First-principles data

formula, symmetry, theory, result, experiment
CaMnBrCl5, P1, rVV10, Poisson's ratio (Hill average) 0.341, -
B3 BeTe, -, GGA-PBEsol, Poisson's ratio (Hill average) 0.225; longitudinal speed of sound in a polycrystal 4.724 km/s; transverse speed of sound in a polycrystal 2.815 km/s; elastic Debye temperature 330.6 K, -
Y3InO, Pm-3m, HISS, Poisson's ratio (Hill average) 0.259; longitudinal speed of sound in a polycrystal 5.058 km/s; transverse speed of sound in a polycrystal 2.884 km/s; elastic Debye temperature 342.5 K, -
Sc3NbO, Pm-3m, DFT-LDA, Poisson's ratio (Hill average) 0.285; longitudinal speed of sound in a polycrystal 6.423 km/s; transverse speed of sound in a polycrystal 3.520 km/s; elastic Debye temperature 461.5 K, -
K2CaZnF6, Fm-3m, GGA-PBEsol, Poisson's ratio (Hill average) 0.319; longitudinal speed of sound in a polycrystal 5.523 km/s; transverse speed of sound in a polycrystal 2.848 km/s; elastic Debye temperature 384.4 K, -
CaPdSb2O6, R3, r2SCAN meta-GGA, Poisson's ratio (Hill average) 0.315; longitudinal speed of sound in a polycrystal 3.733 km/s; transverse speed of sound in a polycrystal 1.939 km/s; elastic Debye temperature 260.5 K, -
Zr6AuSn, Pm-3, GGA-PBEsol, Poisson's ratio (Hill average) 0.272; longitudinal speed of sound in a polycrystal 4.900 km/s; transverse speed of sound in a polycrystal 2.740 km/s; elastic Debye temperature 330.3 K, -
MgS2, Pa-3, GGA-PBEsol, Poisson's ratio (Hill average) 0.256; longitudinal speed of sound in a polycrystal 6.654 km/s; transverse speed of sound in a polycrystal 3.811 km/s; elastic Debye temperature 475.7 K, -
Ba2ZrTaO6, Fm-3m, GGA-PBEsol, Poisson's ratio (Hill average) 0.279; longitudinal speed of sound in a polycrystal 6.279 km/s; transverse speed of sound in a polycrystal 3.474 km/s; elastic Debye temperature 477.6 K, -
Sc2SnC, R-3m, GGA-PBEsol, Poisson's ratio (Hill average) 0.233; longitudinal speed of sound in a polycrystal 5.997 km/s; transverse speed of sound in a polycrystal 3.538 km/s; elastic Debye temperature 447.0 K, -
InN, F-43m, r2SCAN meta-GGA, Poisson's ratio (Hill average) 0.325; longitudinal speed of sound in a polycrystal 5.589 km/s; transverse speed of sound in a polycrystal 2.845 km/s; elastic Debye temperature 379.4 K, InN (P63mc): Debye temperature = 660 K (298 K)
CuNbF6, Fm-3m, DFT-LDA, Poisson's ratio (Hill average) 0.445; longitudinal speed of sound in a polycrystal 4.702 km/s; transverse speed of sound in a polycrystal 1.479 km/s; elastic Debye temperature 199.2 K, -